Simulation summary

an orthorhombic titanium monosilicide (110)/hexagonal molybdenum diselenide (0001) junction was studied in r²SCAN+rVV10, where its shortest distance across the interface equals 2.62 Å and its interface dipole barrier equals -0.35 eV. a cubic zinc selenide (110)/tetragonal zinc germanium arsenide (110) junction was studied in r²SCAN+rVV10 (remark: not checked against measurements), where its valence band offset (ZnSe relative to ZnGeAs₂) equals -0.89 eV and its conduction band offset (ZnSe relative to ZnGeAs₂) equals 0.29 eV. Within r²SCAN+rVV10 with HSE06 band edges, single-layer tin selenide/nickel disilicide (111) (remark: the sheet didn't stay whole; this method failed a lab check: a barrier's change between two contacts, against spectra) is found to have an electron injection barrier of 0.862 eV and a hole injection barrier of 0.683 eV. Within r2SCAN meta-GGA, a-ZrO₂ with a crystalline MoNbC₂ overlayer (remark: a learned potential made the glass) is found to have a separated-electrode WF of 3.891 eV and an unrelaxed work of adhesion of 1.443 J/m². Within r²SCAN+rVV10 with HSE06 band edges, a film of cubic copper (110) on cubic titanium cobalt antimonide (110) (remark: this method failed a lab check: a barrier's change between two metals on one substrate) is found to have an electron injection barrier of 0.66 eV and a hole injection barrier of 0.74 eV. GaSe on PbFI was studied in r²SCAN+rVV10, where its areal binding energy equals 10.53 meV Å⁻², its interlayer separation equals 3.786 Å and its interfacial dipole step ΔV equals 0.096 eV. Within r²SCAN+rVV10 with HSE06 band edges, a cubic beryllium selenide (110)/orthorhombic InSbS₃ (001) junction is found to have a valence band offset (BeSe relative to InSbS₃) of 0.19 eV and a conduction band offset (BeSe relative to InSbS₃) of 1.38 eV. Within r²SCAN+rVV10, a cubic cesium hexachloroplatinate (100)/tetragonal Ca₂ZnN₂ (001) junction is found to have a separation work of 0.32 J/m², a shortest distance across the interface of 2.97 Å and an interface dipole barrier of 1.56 eV. a tetragonal Nb₄O₅ (101)/orthorhombic nickel germanide (101) junction was studied in r²SCAN+rVV10, where its separation work equals 2.17 J/m², its shortest distance across the interface equals 1.97 Å and its Φ(Nb₄O₅) − Φ(NiGe) equals -1.28 eV. Within r²SCAN+rVV10, P41212 SiO2(100) on Pm-3m FeCo(110) (remark: this method missed its lab check) is found to have an out-of-plane optical permittivity ε∞,⊥ of the film of 2.27. a-HfO₂ with a largely disordered IrLu overlayer, with 2 interfacial O atoms per nm² was studied in r²SCAN with HSE06 band edges (remark: a learned potential made the glass; doubtful), where its hole injection barrier equals 4.467 eV. a tetragonal lanthanum oxyfluoride (101)/rhombohedral RbHoS₂ (0001) junction was studied in r²SCAN+rVV10 with HSE06 band edges (remark: 4f levels left out), where its valence band offset (LaOF relative to RbHoS₂) equals -4.09 eV and its conduction band offset (LaOF relative to RbHoS₂) equals -0.86 eV. Within r²SCAN+rVV10, F-43m ScPtSb(110) on F-43m GaP(110) is found to have a separation work of 1.30 J/m², a shortest distance across the interface of 2.42 Å and an interface dipole barrier of -0.53 eV. the silver (111)–TiO2-terminated barium titanate (001) interface was studied in r²SCAN+rVV10, where its interface spacing equals 2.53 Å. WSi2 on β-Ga2O3(001) was studied in r²SCAN with HSE06 band edges (remark: this method failed its lab check), where its electron injection barrier equals 0.68 eV and its hole injection barrier equals 3.51 eV. Within r²SCAN+rVV10 with HSE06 band edges, a film of tetragonal ruthenium dioxide (100) on cubic lanthanum zirconate (110) (remark: this method failed a lab check: a barrier's change between two metals on one substrate) is found to have an electron injection barrier of 3.18 eV and a hole injection barrier of 2.36 eV. Within r²SCAN+rVV10 with dielectric-dependent hybrid r²SCAN band edges, I-42d ZnSnP2(110) on P-4m2 InGaAs2(112) [zincblende (110)], fit 2 (remark: not checked against measurements) is found to have a valence band offset (ZnSnP₂ relative to InGaAs₂) of -0.40 eV and a conduction band offset (ZnSnP₂ relative to InGaAs₂) of 0.79 eV. Within HSE06 + SOC, GaAs0.625P0.375/Al0.6875Ga0.3125P on GaP(001) is found to have a conduction band offset (Al₀.₆₈₇₅Ga₀.₃₁₂₅P relative to GaAs₀.₆₂₅P₀.₃₇₅) of -0.407 eV, a valence band offset (GaAs₀.₆₂₅P₀.₃₇₅ relative to Al₀.₆₈₇₅Ga₀.₃₁₂₅P) of 0.892 eV, a calculated energy gap of GaAs₀.₆₂₅P₀.₃₇₅ of 1.718 eV and a calculated energy gap of Al₀.₆₈₇₅Ga₀.₃₁₂₅P of 2.203 eV. a trigonal silver subfluoride (101̄0)/tetragonal Ga₂AsP (100) [zincblende (110)] junction was studied in r²SCAN+rVV10 (remark: this method failed a lab check: work of separation), where its separation work equals 1.68 J/m². Within r²SCAN+rVV10 with HSE06 band edges, Pm-3m RuAl(111) on R-3m YOF(0001) (remark: this method failed a lab check: a barrier's change between two metals on one substrate) is found to have an electron injection barrier of 3.17 eV and a hole injection barrier of 3.49 eV. a rhombohedral NaErS₂ (101̄4)/tetragonal HgCdTe₂ (100) [zincblende (110)] junction was studied in r²SCAN+rVV10 with HSE06 band edges (remark: 4f levels left out), where its valence band offset (NaErS₂ relative to HgCdTe₂) equals -0.90 eV and its conduction band offset (NaErS₂ relative to HgCdTe₂) equals 1.81 eV. an orthorhombic scandium(III) telluride (001)/cubic potassium sulfide (110) junction was studied in r²SCAN+rVV10 with HSE06 band edges, where its valence band offset (Sc₂Te₃ relative to K₂S) equals 1.45 eV and its conduction band offset (Sc₂Te₃ relative to K₂S) equals -1.58 eV. Within r²SCAN+rVV10, Cmce Bi2TeO6(010) on Pnma GeSe(001) is found to have a separation work of 0.78 J/m², a shortest distance across the interface of 1.80 Å and an interface dipole barrier of 0.28 eV. Within r2SCAN meta-GGA, C54-TiSi₂(010)//Si(001) interface, P on Si site (1.35×10¹⁴ per cm²) (remark: a nearly equal site gives another shift; the contact is strongly strained; an idealized interface; this method failed its lab check) is found to have a relative energy E_rel on an interior Si lattice site (main interface site taken as zero) of 0.94 eV, a ΔE (substituting for Si in Si atomic layer 7, with respect to the main interfacial site) of 0.84 eV, a solute energy relative to the main interface site (Si site, third atomic layer on the Si side) of 0.21 eV, a ΔE (substituting for Si in Si atomic layer 2, relative to the main interface site) of 0.01 eV, an energy with respect to the main interfacial site when replacing Si in the first atomic layer of silicon of 0.06 eV and a ΔE(X_Si, layer 2 of C54-TiSi₂), referenced to the main interface site of 0.00 eV. a cubic Cu₃Au (100)/tetragonal tungsten trioxide (001) junction was studied in r²SCAN+rVV10, where its shortest distance across the interface equals 2.05 Å and its interface dipole barrier equals -1.55 eV. Within r2SCAN meta-GGA, amorphous Ti0.6Ga0.4O1.8 on GaN (remark: a learned potential made the glass) is found to have a density of the insulating layer of 3.787 g/cm3 and an electronic dielectric constant of the gate insulator of 4.016. a-Al₂O₃ with a largely disordered NbY overlayer, with 4.5 interfacial O atoms per nm² was studied in r2SCAN meta-GGA (remark: a learned potential made the glass; this method failed its lab check), where its effective workfunction Φ_eff equals 3.137 eV. Pbam PbZrO3(100) on P43212 Cu2S(101) was studied in r²SCAN+rVV10 with HSE06 band edges, where its valence band offset (PbZrO₃ relative to Cu₂S) equals -1.36 eV and its conduction band offset (PbZrO₃ relative to Cu₂S) equals 0.85 eV. the a-Sc₀.₇Si₀.₃ON₀.₄₃/gallium nitride insulator-semiconductor interface was studied in r²SCAN with hybrid band edges (remark: a learned potential made the glass; this method failed a lab check: barrier for electrons), where its conduction band offset (Sc0.7Si0.3ON0.43 minus GaN) equals 1.73 eV. a film of cubic ZrIr₃ (111) on orthorhombic bismuth niobate (010) was studied in r²SCAN+rVV10 with HSE06 band edges (remark: this method failed a lab check: a barrier's change between two metals on one substrate), where its electron injection barrier equals 1.67 eV and its hole injection barrier equals 2.47 eV. aluminum contact on silicon, Al(001)/Si(001), with phosphorus replacing silicon at the interface (1.69×10¹⁴ per cm²) was studied in r2SCAN meta-GGA (remark: the contact is strongly strained; a lone dopant may differ; an idealized interface; this method failed its lab check), where its relative energy E_rel on an interior Si lattice site (main interface site taken as zero) equals 1.43 eV, its energy for Si-site substitution in the sixth atomic plane of Si with respect to the main interfacial site equals 1.21 eV, its solute energy relative to the main interface site (Si site, third atomic layer on the Si side) equals 0.84 eV, its ΔE (substituting for Si in Si atomic layer 2, relative to the main interface site) equals 0.78 eV, its energy with respect to the main interfacial site when replacing Si in the first atomic layer of silicon equals 0.00 eV and its relative energy E_rel on an interior Al lattice site (main interface site taken as zero) equals 1.47 eV. Within r²SCAN+rVV10 with HSE06 band edges, monolayer MoS2 on Hf(0001) (remark: this method failed a lab check: a barrier's change between two contacts, against spectra) is found to have an electron injection barrier of 0.876 eV and a hole injection barrier of 1.202 eV.